Computed values

formula, space group, case, functional, remark, substitution energy E_sub [eV]
paratellurite (TeO2), -, "Y_Te, on 1 of 8 sublattice sites", MS2, doubtful: it includes the strain energy of another functional's geometry, -5.6
BaSi2, C2/m, "Ge substituting for Si (site 2 of 2), 1 in 16", optB88-vdW, doubtful: it includes the strain energy of another functional's geometry, -0.2
CuBS2, I-42d, "As substituting for Cu, 1 in 10", HSE06, -, 4.1
La2Pd4AgSi3, P-4m2, "Au_Pd (site 2 of 3), on 1 of 16 sublattice sites", HSE06, -, 0.8
orthorhombic SiS2, Ibam, "Ge substituting for S, 1 in 24", r²SCAN+D3(BJ), -, 3.0
Ru6GeSi5, Pmmm, "Ag_Ru (14-fold site), on 1 of 12 sublattice sites", PBEsol, -, 3.3
Mg3Cd3S4Te2, P3m1, "Sb substituting for Te (next to 3 Cd and 1 Mg), 1 in 8", LDA, doubtful: it includes the strain energy of another functional's geometry, 1.2
YNi4Zn8, C2/m, "Pt_Ni, on 1 of 8 sublattice sites", rMS-RPBEl, doubtful: it includes the strain energy of another functional's geometry, -0.8
Mg2VRh5B2, P4/mbm, "Ta substituting for V, 1 in 4", PBEsol, -, -0.2
BaTiO3, C2221, "Sc_Ti (site 2 of 2), on 1 of 6 sublattice sites", MACE-MPA-0 (machine-learned potential), -, 0.8
Mg9LaY2, R-3m, "Sr_La, on 1 of 4 sublattice sites", AM05, doubtful: it includes the strain energy of another functional's geometry, 0.0
Ti2GeO6, C2/c, "Al_Ge, on 1 of 4 sublattice sites", LDA, doubtful: it includes the strain energy of another functional's geometry, -0.8
CdHg4Se3Te2, C2, "Bi_Se (site 1 of 3), on 1 of 9 sublattice sites", PBEsol, -, 1.3
Ti3Ag, P4/nmm, "Au_Ag, on 1 of 8 sublattice sites", PET-OMat-S (machine-learned potential), -, -0.6
MgHgZn2Te4, I-4, "Ga substituting for Zn (site 1 of 2), 1 in 8", r²SCAN+rVV10, doubtful, 1.0
Ti3TaC2N2, R-3m, "Nb substituting for Ta, 1 in 4", PET-MAD-S 1.6 (machine-learned potential), -, 0.1
Sc2Rh4ZnSn, R-3m, "Li_Zn, on 1 of 4 sublattice sites", PBEsol, -, 0.8
Mg2ScZn, I4/mmm, "Ta_Sc, on 1 of 10 sublattice sites", PBEsol, doubtful, 1.7
Hf5PtZn4, P4/mmm, "In_Zn (next to 8 Hf, 1 Pt and 5 Zn), on 1 of 16 sublattice sites", SevenNet-0 (machine-learned potential), doubtful: it relaxed to a cell whose proportions differ from the given one's by over 8%, 0.3
Mg2Pt, I4/mcm, "Tl substituting for Mg, 1 in 16", SevenNet-0 (machine-learned potential), -, 1.0
Mg2Sc6CO, Fm-3m, "Cd substituting for Mg, 1 in 6", r2SCAN, -, -1.0
Ba4SrGaAl5, P-6m2, "In_Ga, on 1 of 4 sublattice sites", r2SCAN, -, -0.5
β′-Mg9Si5, -, "Au_Si (site 3 of 3), on 1 of 10 sublattice sites", LDA, doubtful: it includes the strain energy of another functional's geometry, -0.7
Ru2AlSi, P4/mmm, "Pt_Ru, on 1 of 16 sublattice sites", r²SCAN+rVV10, doubtful, -0.6